Calculated properties

[DFT-PBEsol] Mn6P2N [#12]: maximum local magnetic moment = 1.83 Bohr magnetons, Js = 0.00 T, Fermi-level spin polarization magnitude = 0.0 %, energy gain of the FM state over the most stable alternative spin configuration = -24 meV per magnetic atom
[DFT-HSE06] C3HS5Cl [#1]: calculated Eg (direct) = 1.91 eV